We ran DFT-r2SCAN on YRuGe2 (space group P21/m) and found that its g(E_F) is 0.32 per eV per atom.